1. CuBa₂SbF₂ (P6₃/mmc): r²SCAN density 5.59 g/cm³, energy above competing phases 45 meV/atom, cohesive energy 4.51 eV/atom
2. sulvanite-type Cu3VTe4 (P-43m): HSE06 theoretical band gap 1.15 eV
3. ScOCl (scandium oxide chloride) (R3̄m): r²SCAN energy of formation -3.27 eV per atom [lab value: ScOCl (Pmmn): formation enthalpy = -957.3 kJ/mol (298 K)]
4. OsZrAs (P6̄2m): r²SCAN density 11.93 g/cm³, energy above competing phases 171 meV/atom, cohesive energy 6.28 eV/atom, states at Fermi level 0.70 per eV per atom